Simulation summary

DFT (r2SCAN) gives tetragonal Hf2PdSb3 [No. 115] a volume per atom of 22.1 Å³ per atom.
DFT (r2SCAN) gives monoclinic CoLa4Ni [No. 11] a net magnetization of 0.00 μB per atom.
r²SCAN, for the best-conducting or the mean polarisation predicts that trigonal CuRh5 [No. 164] (wavelength: 800, thickness: 10) has a lowest plasmon resonance energy (max-conductivity or avg. polarization) of 9.44 eV.
Meep, on r²SCAN+U with the gap of HSE06 predicts that monoclinic Ba2CuO6Te [No. 12] has an extinction ratio of the wire grid at 193 nm of 9.1 dB and a 193 nm transmittance as a wire-grid polarizer of 58 %.
Slack's formula on r²SCAN's elastic constants predicts that zircon-type ScVO4 [I41/amd] has a lattice thermal conductivity estimated with the Slack equation at 300 K of 2.81 W/m-K.
r²SCAN with the gap of HSE06, with independent particles predicts that tetragonal sodium tantalum oxide has a largest principal refractive index in the long-wavelength limit of 2.06 and an E0 (Wemple-DiDomenico model) of 7.9 eV.
DFT (r2SCAN) predicts that TmMoO4 [C2/c] (remark: 4f moments left out) has a net magnetization of 0.00 μB per atom.
phonons at Γ and the response to a field (r²SCAN+rVV10) predicts that trigonal BiGeNaTe3 [No. 156] has a static permittivity entered in the AMSET transport calculation of 79.2 and an effective polar-optical-phonon (POP) energy of 19 meV.
When MgSiO3 (Pbcn) is measured, the density is 3.101 g/cm³ (protoenstatite, X-ray density). DFT (r2SCAN) gives protoenstatite (magnesium metasilicate) a crystal density of 3.10 g/cm^3, an E_compound − E_competing phases of 6 meV atom⁻¹ and an atomization energy per atom of 6.04 eV per atom.
r²SCAN+rVV10 gives the (20-1) surface of CaZrSi2O7 [C2] a surface energy σ of 1.56 J/m^2.
Boltzmann equation in r²SCAN+rVV10, with C's mass set to 36 gives hexagonal CEr2Te [No. 194] (temperature: 300, mass of: C, mass: 36.0) (remark: without scattering by electrons; metallic, and in good metals electrons carry most of the heat; the lattice part leaves out scattering by electrons, so may be too high) a κL along b at 300 K (r2SCAN, phonon BTE, modified mass for one element) of 4.82 W/m-K and a phonon thermal conductivity in the c direction at 300 K from the BTE with r2SCAN force constants and one element assigned a different mass of 4.80 W/m-K.
Meep, on r²SCAN gives MnPd6Tl [I4mm] an extinction ratio of the wire grid at 365 nm of 24.8 dB and a 365 nm transmittance as a wire-grid polarizer of 66 %.
hybrid DFT (HSE06) gives tetragonal In2MoO6 [No. 136] a maximum directional lattice thermal conductivity κ_lat at T = 300 K (BTE with HSE06 force constants) of 6.02 W/m-K.
r²SCAN+rVV10 gives a (010)-oriented orthorhombic In2IrLa5 surface [No. 55] a surface energy σ of 0.97 J/m^2.
DFT (r2SCAN) gives monoclinic Ga4LaNd3O12 [No. 6] a BTE-calculated LTC along the a axis at 300 K using r2SCAN of 6.33 W/m-K, a BTE-calculated b-direction phonon thermal conductivity κph at 300 K in r2SCAN of 5.67 W/m-K, a c-axis lattice thermal conductivity at 300 K from the Boltzmann transport equation with r2SCAN of 4.89 W/m-K, a phonon mean free path at 50% cumulative lattice thermal conductivity at 300 K (BTE, r2SCAN) of 47.7 nm, a Tr(κL)/3 of the isotopically pure material at 300 K (BTE, r2SCAN functional) of 5.66 W/m-K and a 4ph scattering rate Γ_4ph normalised by the total rate for heat-carrying modes at 300 K (BTE with r2SCAN force constants) of 4.3 %.
DFT (r2SCAN) predicts that a (102)-oriented tetragonal Al2MnNi surface [No. 123] has a surface energy σ of 1.66 J/m^2.